Calculated properties

At the r²SCAN+rVV10 level, BaIn$_{4}$Se$_{7}$ [Pmn2$_{1}$, #31] shows a shear modulus of 8 GPa and a Young's modulus of 23 GPa.

According to r2SCAN, CrMoO$_{4}$ [Cmmm, #65] has a shear modulus of 124 GPa and a Young's modulus of 318 GPa.

According to r2SCAN, O$_{7}$Rb$_{2}$Te$_{3}$ [P$\bar{1}$, #2] has a shear modulus of 11 GPa and a Young's modulus of 27 GPa.

At the r²SCAN+rVV10 level, Cd$_{3}$Te$_{4}$Zn [I$\bar{4}$2m, #121] shows a shear modulus of 16 GPa and a Young's modulus of 42 GPa.

According to r2SCAN, Sc4HfN5 [Immm] has a shear modulus of 179 GPa and a Young's modulus of 424 GPa.

At the r2SCAN level, LiN$_{4}$Ti$_{4}$ [I4/m, #87] shows a shear modulus of 134 GPa and a Young's modulus of 324 GPa.

At the r2SCAN level, Ni$_{5}$SbZn$_{2}$ [Cmmm, #65] shows a shear modulus of 47 GPa and a Young's modulus of 130 GPa.

At the r²SCAN+rVV10 level, AlZn$_{7}$ [P$\bar{6}$m2, #187] shows a shear modulus of 32 GPa and a Young's modulus of 86 GPa.

According to r2SCAN, Cu$_{2}$Ti$_{3}$ [I4/mmm, #139] has a shear modulus of 55 GPa and a Young's modulus of 144 GPa.

At the r²SCAN+rVV10 level, Ga$_{2}$Se$_{3}$TeZn [P2/m, #10] shows a shear modulus of 18 GPa and a Young's modulus of 46 GPa.

At the r²SCAN+rVV10 level, CuGa$_{2}$Te$_{4}$ [I$\bar{4}$2m, #121] shows a shear modulus of 17 GPa and a Young's modulus of 45 GPa.

At the r²SCAN+rVV10 level, As$_{4}$GeSr$_{4}$ [P$\bar{4}$3n, #218] shows a shear modulus of 30 GPa and a Young's modulus of 74 GPa.

At the r²SCAN+rVV10 level, Ca$_{3}$Ga$_{2}$P$_{4}$ [C2/c, #15] shows a shear modulus of 38 GPa and a Young's modulus of 95 GPa.

At the LDA level, Bi$_{2}$Te [P$\bar{3}$m1, #164] shows a shear modulus of 25 GPa and a Young's modulus of 63 GPa.

According to r2SCAN, Ba$_{2}$HfS$_{4}$ [I4/mmm, #139] has a shear modulus of 33 GPa and a Young's modulus of 84 GPa.

According to r2SCAN, Cu$_{3}$DyS$_{3}$ [R$\bar{3}$, #148] has a shear modulus of 39 GPa and a Young's modulus of 101 GPa.